The reaction In(CH3)3(g) + H* → In(CH3)2* + CH4(g) (exchange with a surface group; the molecule's C atom bonds to the surface group's H atom, and the rest of the molecule stays on the surface) at a surface In atom on H-terminated InN(0001) (H-covered to 0.75 monolayer, 1.30 nm² periodic surface cell) was studied in transition-state theory on r2SCAN+rVV10 (remark: not checked against measurements; a carrier lies partly on the slab's underside; other bonds change too), where its log10(rate/s⁻¹) per free site from the gas at 1 Torr, 400 °C equals -0.4, its log10(rate/s⁻¹) per free site from the gas at 1 Torr, 550 °C equals -0.3 and its log10(rate/s⁻¹) per free site from the gas at 1 Torr, 700 °C equals -0.2. Within r2SCAN, I at a vacancy trap on the Al sublattice of Al1 Ni1 (Pm-3m) (remark: not checked against measurements; the lowest interstitial has a host atom off its site, which may take a high barrier to reach; the small cell strains the interstitial, raising its energy; the lone vacancy reconstructs, with one Ni atom moved from its own site to a site of Al) is found to have a base-10 logarithm of the number of vacancies per host atom needed to bind half of the iodine atoms at 100 °C of -92.4, a base-10 logarithm of the number of vacancies per host atom needed to bind half of the iodine atoms at 400 °C of -50.1 and a base-10 logarithm of the number of vacancies per host atom needed to bind half of the iodine atoms at 800 °C of -30.5. Within PBEsol, the band of the bend of OH bonded to two Al and Ru (the 3rd highest in wavenumber of 3 such; 2 modes per cell) at the reacting site after the step O-H* + Ru(EtCp)2 → O-Ru(EtCp)* + EtCpH on OH-terminated α-Al₂O₃(0001) with 15.3 bridging OH nm⁻² (computational cell 1.4 nm² in area) (remark: not checked against measurements; the product may have lower forms; rough, from few k-points) is found to have an IR intensity per cell summed over both in-plane directions of 470 km/mol. Within r2SCAN ΔSCF, a Ga atom (neighbours O at 1.87, 1.91, 1.92, 1.92 and 2.17 Å; nearest metal Ga at 2.94 Å; 3.84 Å from the defect) at interstitial H (charge +1; as a hydroxyl; nearest metals In at 2.3 Å, In at 2.6 Å, In at 2.7 Å, In at 2.7 Å and Ga at 3.0 Å) in amorphous In-Ga oxide (In:Ga = 2:1) (remark: not checked against measurements; a learned potential made the glass; without the cell's charged background, about 0.2 eV higher per unit of positive charge) is found to have a Ga 2p binding energy relative to the average for gallium in the defect-free film of 0.04 eV. The N_O–P_Si pair in zircon (ZrSiO₄) (charge +1, spin 1/2, about Cs symmetry, nucleus: O with 1 P at 1.54 Å and 2 Zr at 2.24 to 2.37 Å, 2.65 Å from the atom with the most spin, mean of 2 alike) was studied in PBEsol on HSE06 geometries, where its ¹⁷O isotropic hyperfine coupling constant equals -1.68 MHz, its anisotropic part b of the ¹⁷O hyperfine interaction (A∥ = a_iso + 2b) equals -6.87 MHz, its e²qQ/h for ¹⁷O equals -4.74 MHz and its net unpaired spin inside the atomic Voronoi polyhedron equals 0.039 electrons. Within optB86b-vdW, a bilayer of GaSe-type Ga2SeTe (Te-Ga-Ga-Se from the bottom) on ZrSe2 in AbC BccB stacking (bottom-up stacking notation, uppercase anions, strained into a commensurate 1×1 cell) (remark: not checked against measurements; rough, as the gap is nearly or fully closed; sensitive to the choice of valence shells) is found to have an energy relative to AbC AbbA stacking of 17.72 meV per unit cell and an interlayer gap Δz between the interfacial atomic planes of 3.290 Å. Within LAK ΔSCF on r2SCAN geometries, a hydroxyl's O at interstitial H (charge -1; with two electrons trapped on metals) in a-InGaZnO₄ (low density, 4.75 g/cc) (remark: a learned potential made the glass; some sites may ionize in a larger cell; some sites aren't minima in HSE06; some sites include a lasting rearrangement of the glass; most sites are probably less stable than at charge +1) is found to have a dispersion (1 s.d.) of oxygen 1s core-level shifts among 34 sites of 0.51 eV. The Al_Zr–Hf_Zr pair in monoclinic ZrO₂ (P2₁/c) (charge 0, spin 1/2, about C1 symmetry, nucleus: Hf with 7 O at 2.04 to 2.27 Å, part of the defect, 5.68 Å from the atom with the most spin) was studied in DD-PBE0 on HSE06 geometries (remark: a lower, rearranged state exists), where its net unpaired spin inside the atomic Voronoi polyhedron equals 0.000 electrons. The Zr_Si–Oᵢ pair in α-quartz SiO₂ (charge -1, spin 1/2, about C1 symmetry, nucleus: Si with 5 O at 1.66 to 1.79 Å, 1.79 Å from the atom with the most spin) was studied in PBEsol on HSE06 geometries, where its net unpaired spin inside the atomic Voronoi polyhedron equals -0.008 electrons. Within HSE06, the P_Si–v_C pair in beta-SiC (3C polytype, charge +2, spin 1/2, about C3v symmetry, nucleus: P with 3 C at 1.82 Å, part of the defect and with the most spin) (remark: the isotropic part lacks core polarization) is found to have a smallest-magnitude principal value of the ³¹P hyperfine tensor of 886 MHz, a ³¹P principal hyperfine coupling constant (intermediate in magnitude) of 886 MHz and a ³¹P A-tensor principal component of greatest magnitude of 1313 MHz. a short-circuited TiN(111)/ZrO₂(001)/TiN(111) capacitor with a polar Pca2_1 film and Ti-terminated electrodes (8 cation planes thick, rock-salt TiN strained to fit the film, abrupt single-domain model, polarization counted from cubic fluorite, with 1/2 F added for each outermost cation at its top interface, polarized toward the top interface, at the interface that the polarization points toward) was studied in r2SCAN+rVV10 (remark: not checked against measurements), where its areal density of contacts between oxygen in the film and titanium in the electrode equals 18.8 per nm², its shortest contact distance between film O and electrode Ti atoms equals 2.01 Å, its average O(film)–Ti(electrode) contact distance equals 2.17 Å, its areal density of contacts between fluorine in the film and titanium in the electrode equals 3.8 per nm², its shortest contact distance between film F and electrode Ti atoms equals 2.14 Å and its average F(film)–Ti(electrode) contact distance equals 2.16 Å. Within LAK on r2SCAN geometries, an In atom (bonded to 5 O; 2.13 Å from the defect) at an O vacancy (charge +2; the missing O was bonded to 2 In and 1 Ga; nearest metals In at 2.1 Å, In at 2.7 Å, Ga at 3.0 Å, Ga at 3.0 Å and Ga at 3.2 Å) in indium gallium oxide (amorphous, 1 In per 1 Ga) (remark: such values missed their lab check, which had only other elements; a learned potential made the glass; includes a lasting rearrangement of the glass) is found to have a ¹¹⁵In NMR quadrupolar coupling parameter C_Q of 319 MHz. Within harmonic transition-state theory on r2SCAN+rVV10//rev-vdW-DF2, the CH₂CH + O → CH₂C + OH reaction with all species adsorbed on Ir(100) (remark: the same calculation in rev-vdW-DF2 missed its lab check on barriers) is found to have a lg(k_f/s⁻¹) at 200 °C, site-normalised, unit coverages of 4.6, a lg(k_f/s⁻¹) at 300 °C, site-normalised, unit coverages of 6.1, a lg(k_f/s⁻¹) at 400 °C, site-normalised, unit coverages of 7.2 and a log10 of the reverse rate constant in s⁻¹ at 300 °C, per site at unit coverages of 3.9. V_O near the a-HfO₂/1L-MoS₂ interface (6.1 Å into the amorphous HfO2 from interface 1, total charge +2, reaction: H in the O vacancy + H on a nearby anion → the vacancy + H2) was studied in HSE06+D3(BJ) (remark: one path at one site in one model; the reactants have a lower arrangement; the products have a lower arrangement; not checked against measurements), where its reaction energy equals 0.31 eV. Within HSE06, In on Si's site near the interface of amorphous SiO2 on amorphous InGaZnO4 (2.1 Å into the amorphous SiO2 from interface 1, at a site bonded to 4 O) (remark: one site in one model; this method missed its lab check) is found to have an isotropic 17O hyperfine parameter at the most spin-polarized atom in charge state 0 of -44.0 MHz. Within r2SCAN, an In atom (bonded to 6 O at 2.13 to 2.32 Å) in indium gallium oxide (amorphous, 1 In per 5 Ga) (non-defective cell, melt-quench realization 8) (remark: such values missed their lab check, which had only other elements; a learned potential made the glass) is found to have a ¹¹⁵In NMR quadrupolar coupling parameter C_Q of -138 MHz and an electric field gradient asymmetry parameter of 0.58. A C atom (in C4H10AlO; bonded to 3 H and C; one of 2 alike) of the adsorbed product of the step N-H* + AlMe2(OiPr) → N-AlMe(OiPr)* + CH4 on (111) surface of TiN with a full NH overlayer where the next nitrogen layer would lie (at a coverage of 1.08/nm²) was studied in r2SCAN ΔSCF on r2SCAN+rVV10 geometries (remark: its lab check passed, but had no case like this; an idealized termination; the product may have lower forms; the hole is probably overscreened in this small cell), where its C 1s BE (vs. E_F, one-point calibration to experiment) equals 286.02 eV. adsorbed CH₃CH₂O on Ru(0001) bearing 2.9 preadsorbed trimethylenemethane (tmm) units per nm² (1.02 nm² cell, tmm: trimethylenemethane) was studied in RPBE//rev-vdW-DF2 (remark: the same calculation in rev-vdW-DF2 missed its lab check on clean surfaces), where its reaction energy to form it from the gases CH₄, H₂O and H₂ equals 2.91 eV and its ΔE_ads relative to the clean surface (positive = weaker adsorption) equals 1.08 eV. Within rev-vdW-DF2//r2SCAN+rVV10, the reaction BaI* + F* + HI(g) → BaI2* + HF(g) at a top Ba atom (originally bonded to 7 F) on BaF₂(111) (periodic surface cell, 1.48 nm² in area) (remark: not checked against measurements; a state may be metastable) is found to have a ligand uptake energy (negative = exothermic) of -0.06 eV. Within r2SCAN with half a core hole, an O atom (neighbours Ga at 1.82 Å (which has 4 O), In at 2.13 Å (6 O), In at 2.31 Å (5 O); 2.36 Å from the defect) at an O vacancy (charge 0; the missing O was bonded to 2 Ga and 1 Zn; nearest metals Ga at 1.4 Å, Ga at 1.5 Å, Zn at 2.1 Å, Ga at 2.8 Å and Ga at 3.7 Å) in amorphous InGaZnO_x (In/Ga/Zn molar ratio 2/1/1) (spectrum broadened by 1 eV, photon energies calibrated using the experimental ZnO peak) (remark: not checked against measurements; a learned potential made the glass) is found to have a X-ray absorption cross section at the single peak of the oxygen K edge of 1.20 Mb. Co on Ti's site in anatase TiO2 (I41/amd) (charge +2, spin 3/2, about C1 symmetry, nucleus: Ti with 6 O at 1.86 to 2.32 Å, 3.13 Å from the atom with the most spin) was studied in r2SCAN on HSE06 geometries (remark: not checked against measurements; a lower, rearranged state exists), where its C_Q(⁴⁷Ti) equals 28.1 MHz. the gas-phase reaction TaF5(NMe3) → TaF5 + NMe3 was studied in ωB97M-V//PBE0-D3(BJ) (remark: not checked against measurements), where its G(products) − G(reactants) at 700 K and 1 bar equals 27 kJ mol⁻¹. Within r2SCAN ΔSCF on r2SCAN+rVV10 geometries, an O atom (bonded to C, and to La of the surface; accepting an H bond from O) of intact adsorbed acetylacetone (enol) on La₂O₃(0001) (hexagonal phase, clean surface) (at a coverage of 0.83/nm²) (remark: its lab check passed, but had no case like this; at best metastable, as a reacted form is lower; a little less sure, as it converged slowly) is found to have a binding energy E_b of the oxygen 1s level with respect to the vacuum level of the surface without adsorbates (calibrated to one measured line) of 535.39 eV. Within r2SCAN, the O atom (of those within 4 Å) whose 1s level changes most at an O vacancy holding one H (charge +1) in amorphous In-Ga-Zn oxide (In:Ga:Zn = 1:1:4) (remark: such values missed their lab check; a learned potential made the glass; some sites include a lasting rearrangement of the glass) is found to have a ¹⁷O NMR quadrupolar coupling magnitude abs(C_Q), averaged over 18 sites of 2.93 MHz, a minimum magnitude of the ¹⁷O quadrupolar coupling constant C_Q over 18 sites of 1.07 MHz, a max abs(C_Q) of ¹⁷O over 18 sites of 5.55 MHz, a 1σ variation over 18 sites in the unsigned ¹⁷O NMR quadrupolar coupling C_Q of 1.22 MHz, an average absolute ¹⁷O quadrupole coupling constant C_Q for the 4 sites where O is bonded to 1 Ga and 3 Zn of 2.97 MHz and an average absolute ¹⁷O quadrupole coupling constant C_Q for the 4 sites where O is bonded to 2 In and 2 Zn of 2.70 MHz. Br-covered (11.5 per nm²) rearranged C54-TiSi₂(001), starting from the bare surface (periodic surface cell, 1.57 nm² in area) was studied in rev-vdW-DF2//r2SCAN+rVV10 (remark: a rebuilt layer, which a real surface needn't reach), where its Φ equals 5.30 eV and its work function change relative to the unmodified surface equals 0.72 eV. The Mo_In–Fᵢ pair in c-In₂O₃ (charge +1, spin 1/2, on the In site with 6 O at a mean 2.19 Å, about C1 symmetry, nucleus: In with 6 O at 2.13 to 2.22 Å, 3.42 Å from the atom with the most spin) was studied in HSE06 (remark: the isotropic part lacks core polarization), where its A(¹¹⁵In) principal value (smallest in magnitude) equals 131 MHz, its indium-115 hyperfine tensor eigenvalue with the second-largest absolute value equals 131 MHz and its ¹¹⁵In HFC tensor principal value of greatest magnitude equals 137 MHz. Within HSE06, the Al_Ga–v_O pair in monoclinic Ga₂O₃ (with the Ga site 6-coordinated by O (⟨d⟩ = 2.00 Å) and the O site 3-coordinated by Ga (⟨d⟩ = 1.87 Å), net spin moment 1 μ_B at q = +1, 0 μ_B at q = 0, q = +1 metastable) (remark: one charge is never the lowest (negative U); the pair isn't bound at some charges; such values missed their lab check) is found to have an emission bandwidth at 0 K for electron capture by a center of charge +1 of 0.54 eV. the gas-phase dissociative electron attachment e⁻ + Ru(MeCp)H → Ru(MeCp) + H⁻ was studied in CCSD(T)//ωB97X-D3(BJ) (remark: not checked against measurements; some of this molecule's thresholds have a large triples correction), where its reaction threshold energy from thermochemistry at 0 K equals 2.61 eV. Within r2SCAN, the H-decorated V_N near the interface between Si₃N₄ and the polar GaN surfaces (1.4 Å from the Si₃N₄/Ga-face GaN(0001) interface (interface 1), on the GaN side) (remark: one site in one model; shallow levels aren't counted; the passivant doesn't stay bonded at the defect; the defect moves or rebonds away from this site; a charge that is stable in HSE06 wasn't tried in r2SCAN; its depth differs with its charge) is found to have a stable charge state q at E_F = E_V (GaN) of 2 e and a q(E_F = E_CBM), GaN of 0.00 e. A Gaᵢ center in B2 Ta1 (P6/mmm) was studied in RPBE on r2SCAN geometries (remark: not checked against measurements; it pushes an atom of B off its site), where its heat of solution of Ga from bulk gallium equals 8.29 eV. An O atom (neighbours Zn at 1.97 Å (which has 3 O), In at 2.15 Å (6 O), In at 2.15 Å (6 O), In at 2.31 Å (6 O); 2.7 Å from the defect) at interstitial H (charge -1; as H on metal; nearest metals Zn at 1.7 Å, In at 2.1 Å, In at 2.2 Å, In at 3.0 Å and In at 3.0 Å) in amorphous In-Zn oxide (In:Zn = 2:1) was studied in r2SCAN ΔSCF (remark: not checked against measurements; a learned potential made the glass; usually not the lowest form at this charge; without the cell's charged background, about 0.2 eV higher per unit of positive charge), where its O 1s binding energy relative to the average for oxygen in the defect-free film equals -0.11 eV. Within PBEsol on HSE06 geometries, the Mg_C–N_C pair in C (Fd-3m) (charge 0, spin 1/2, about Cs symmetry, nucleus: C with 3 C at 1.48 to 1.49 Å and 1 Mg at 1.87 Å, with the most spin) (remark: not a gapped ground state in this method) is found to have an isotropic HFCC for ¹³C of 31.0 MHz, an anisotropic ¹³C HFC A_aniso (A∥ = A_iso + 2A_aniso) of 40.4 MHz and a net unpaired spin inside the atomic Voronoi polyhedron of 0.326 electrons.